Simulation summary

Calculations on BaGa12O19 (space group P63mc) with Boltzmann equation in r2SCAN yield an off-diagonal share of the lattice thermal conductivity at 300 K from r2SCAN Boltzmann transport of 18.82 % and a mean relative phonon linewidth at 300 K (BTE, r2SCAN) of 2.31 %. Calculations on PbZrO4 (space group P2/c) (temperature: 300, grain: 20) with r2SCAN yield a κL,c(300 K) from DFT (r2SCAN) + phonon BTE of 9.98 W/m-K. Calculations on CaNi2Cu3 (space group P6/mmm, No. 191) with r2SCAN, from the optical spectrum yield a plasma frequency of the Drude term of 4.54 eV. Calculations on YHfN2 (space group R-3m, No. 166) with G0W0@r2SCAN yield a hot-electron lifetime at 2 eV (G0W0) of 7.2 fs, a G0W0 electron inelastic mean free path at 2 eV of 6.5 nm, a G0W0 electron inelastic mean free path at 5 eV of 1.4 nm, an inelastic lifetime τ of 2 eV holes in the G0W0 approximation of 5.5 fs and an inelastic scattering length of holes at 2 eV in the G0W0 approximation of 4.3 nm. Calculations on PdCu8 (space group I4/mmm, No. 139) with r2SCAN yield a bulk modulus of 167 GPa. Calculations on BaFeF4 (space group Cmc2_1, No. 36) with HSEsol yield a formation energy of -3.32 eV per atom. With G0W0@r2SCAN, we obtain for Ba3CaGa3 (space group P63/mmc) a hot-electron lifetime at 2 eV (G0W0) of 5.0 fs, a G0W0 electron inelastic mean free path at 2 eV of 1.0 nm, a G0W0 electron inelastic mean free path at 5 eV of 0.3 nm, an inelastic lifetime τ of 2 eV holes in the G0W0 approximation of 1.4 fs and an inelastic scattering length of holes at 2 eV in the G0W0 approximation of 0.4 nm. With r2SCAN, we obtain for wolframite-type magnesium tungstate a TDDFT absorption depth at 30.4 nm of 18.1 nm, a TDDFT absorption depth at 58.4 nm of 7.7 nm, a R(30.4 nm) from TDDFT of 0.70 % and a R(58.4 nm) from TDDFT of 10.32 %. With r2SCAN, averaged at 300 K, over all directions, we obtain for RbAlP (space group C2/m, No. 12) an average effective mass of holes of 0.57 m_0. Calculations on Al2WO6 (space group P4_2/mnm, No. 136) with HSE06 yield a highest principal lattice thermal conductivity at 300 K from the Peierls–Boltzmann equation with the HSE06 hybrid functional of 13.56 W/m-K. Calculations on V2Si2O7 (space group P-1) with r2SCAN yield a formation energy of -2.80 eV per atom. Calculations on Ta5Rh (space group C2/m) with r2SCAN+rVV10 yield a formation energy of -0.25 eV per atom.